Computed values

TiN(111) with a full monolayer of O at the next-layer N lattice sites and 1/3 ML H bonded to O, HfI4 adsorbed, A = 0.93 nm² per cell / r2SCAN+rVV10 / change in the cell's dipole moment on adsorption (positive if its positive end points outward): -1.01 e Å / change in work function on adsorption: 1.96 eV / zero-point correction to the adsorption energy: 0.01 eV / harmonic entropy of adsorption (250 °C, 1 bar): -198 J/(mol K)
pristine Ru(0001), dichlorobis(cyclopentadienyl)hafnium adsorbed, A = 1.01 nm² per cell / r2SCAN+rVV10 / change in the cell's dipole moment on adsorption (positive if its positive end points outward): 0.95 e Å / change in work function on adsorption: -1.75 eV / zero-point correction to the adsorption energy: -0.05 eV / harmonic entropy of adsorption (250 °C, 1 bar): -199 J/(mol K)
m-ZrO2(-111) hydroxylated with 4.5 bridging OH nm⁻², H2 adsorbed on a full inhibitor layer of bis(dimethylamino)dimethylsilane (bound by SiMe2(NMe2)2 + H* → SiC4H12N* + C2H7N; 2.3 per nm²), A = 1.33 nm² per cell / r2SCAN+rVV10 / change in the cell's dipole moment on adsorption (positive if its positive end points outward): 0.06 e Å / zero-point correction to the adsorption energy: 0.11 eV / harmonic entropy of adsorption (250 °C, 1 bar): -104 J/(mol K)
Si0.5Ge0.5(100)-(2×1) with the dangling bond of each dimer atom saturated by one H, (dimethylamino)trimethylsilane adsorbed, A = 1.22 nm² per cell / r2SCAN+rVV10 (remark: one random arrangement of the alloy) / change in the cell's dipole moment on adsorption (positive if its positive end points outward): 0.16 e Å / zero-point correction to the adsorption energy: 0.01 eV / harmonic entropy of adsorption (250 °C, 1 bar): -168 J/(mol K)
methylated a-SiO2 representing SiOCH, with surface densities of 2.8 nm⁻² for Si-CH3 and 1.4 nm⁻² for OH, methoxo(methyl)bis(methylcyclopentadienyl)hafnium adsorbed, A = 1.45 nm² per cell / r2SCAN+rVV10 (remark: one patch of a glass that a learned potential made; the slab may have a lower form) / change in the cell's dipole moment on adsorption (positive if its positive end points outward): 0.18 e Å / zero-point correction to the adsorption energy: 0.07 eV / harmonic entropy of adsorption (250 °C, 1 bar): -240 J/(mol K)
amorphous WO3 with 4.1 OH per nm² (a model of tungsten's native oxide), tetrakis(tert-butoxo)hafnium adsorbed, 1.46 nm² cell / r2SCAN+rVV10 (remark: one patch of a glass that a learned potential made) / change in the cell's dipole moment on adsorption (positive if its positive end points outward): 0.66 e Å / zero-point correction to the adsorption energy: 0.06 eV / harmonic entropy of adsorption (250 °C, 1 bar): -251 J/(mol K)
bare W(110), (tert-butylimido)tris(dimethylamido)tantalum adsorbed, 1.13 nm² cell / r2SCAN+rVV10 / change in the cell's dipole moment on adsorption (positive if its positive end points outward): 1.08 e Å / change in work function on adsorption: -1.74 eV / zero-point correction to the adsorption energy: 0.02 eV / harmonic entropy of adsorption (250 °C, 1 bar): -309 J/(mol K)
pristine Ta(110), HfCl4 adsorbed, A = 1.23 nm² per cell / r2SCAN+rVV10 / change in the cell's dipole moment on adsorption (positive if its positive end points outward): 0.36 e Å / change in work function on adsorption: -0.55 eV / zero-point correction to the adsorption energy: 0.01 eV / harmonic entropy of adsorption (250 °C, 1 bar): -182 J/(mol K)
amorphous Si3N4 with surface densities of 4.3 NH2 and 4.3 NH per nm², WF6 adsorbed, A = 1.16 nm² per cell / r2SCAN+rVV10 (remark: one patch of a glass that a learned potential made; the adsorbed molecule has a nearly broken bond; the slab has a lower form) / change in the cell's dipole moment on adsorption (positive if its positive end points outward): -0.74 e Å / zero-point correction to the adsorption energy: 0.12 eV / harmonic entropy of adsorption (250 °C, 1 bar): -212 J/(mol K)
a-TiO2 with an OH site density of 4.1 sites/nm², acetylacetone (enol) adsorbed, A = 1.46 nm² per cell / r2SCAN+rVV10 (remark: one patch of a glass that a learned potential made) / change in the cell's dipole moment on adsorption (positive if its positive end points outward): 0.71 e Å / zero-point correction to the adsorption energy: 0.03 eV / harmonic entropy of adsorption (250 °C, 1 bar): -198 J/(mol K)
H-terminated Si(110) (one H per top-layer Si atom), methylsilane adsorbed, A = 1.25 nm² per cell / r2SCAN+rVV10 / change in the cell's dipole moment on adsorption (positive if its positive end points outward): 0.00 e Å / zero-point correction to the adsorption energy: 0.02 eV / harmonic entropy of adsorption (250 °C, 1 bar): -117 J/(mol K)
pristine Mo(110), methanesulfonic acid adsorbed, A = 1.12 nm² per cell / r2SCAN+rVV10 (remark: a lower, reacted state exists) / change in the cell's dipole moment on adsorption (positive if its positive end points outward): 0.88 e Å / change in work function on adsorption: -1.44 eV / zero-point correction to the adsorption energy: -0.05 eV / harmonic entropy of adsorption (250 °C, 1 bar): -175 J/(mol K)